Within r2SCAN+rVV10 with HSE06 band edges, P41212 SiO2(001) on I-43d Sc4C3(100) is found to have a valence offset (film less substrate) of -5.52 eV and a conduction offset (film less substrate) of 1.06 eV.
Within r2SCAN+rVV10 with HSE06 band edges, P42/nmc HfO2(001) on P4mm BaTiO3(100) is found to have a valence offset (film less substrate) of -0.940 eV and a conduction offset (film less substrate) of 2.08 eV.
Within r2SCAN+rVV10 with HSE06 band edges, cubic Li2S(111) on cubic LiCl(100) is found to have a valence offset (film less substrate) of 1.70 eV and a conduction offset (film less substrate) of -1.87 eV.
fluorite ThO2(111) on rhombohedral Al2O3(0001) was studied in r2SCAN+rVV10 with HSE06 band edges, where its valence offset (film less substrate) equals 0.296 eV and its conduction offset (film less substrate) equals -1.87 eV.
Within r2SCAN+rVV10 with HSE06 band edges, perovskite KMgH3(110) on hexagonal MoSe2(0001), fit 2 is found to have a valence offset (film less substrate) of -0.668 eV and a conduction offset (film less substrate) of 1.55 eV.
Within r2SCAN+rVV10 with HSE06 band edges, orthorhombic PbO(100) on tetragonal CuInSe2(101) is found to have a valence offset (film less substrate) of 0.0592 eV and a conduction offset (film less substrate) of 2.22 eV.
cubic RbCl(100) on orthorhombic KAs(001) was studied in r2SCAN+rVV10 with HSE06 band edges, where its valence offset (film less substrate) equals -4.69 eV and its conduction offset (film less substrate) equals 0.254 eV.
Within r2SCAN+rVV10 with HSE06 band edges, cubic RbGeI3(110) on orthorhombic Ag2SO4(011) is found to have a valence offset (film less substrate) of 1.66 eV and a conduction offset (film less substrate) of -1.15 eV.